beta-silicon nitride (P6$_{3}$/m), O$_{i}$ migration, path: the lowest for long-range travel along one line, charge -2; r²SCAN (remark: not checked against measurements); barrier height for migration: 0.56 eV
4H-silicon carbide (P6$_{3}$mc), H$_{i}$, 4H phase, 0 charge state, spin-1/2 state, near-C_3v geometry; DD-PBE0 on HSE06 geometries (remark: this charge is never the stable one); total net spin on carbon atoms: 0.36 electrons; total net spin on hydrogen atoms: 0.46 electrons; total net spin on silicon atoms: 0.18 electrons